Simulation summary

Compound  Symmetry  Functional  Volume [Å³/atom]
NaAg<sub>2</sub>Cu<sub>3</sub>Cl<sub>6</sub>  P31m, no. 157  GFN1-xTB (tight binding)  23.1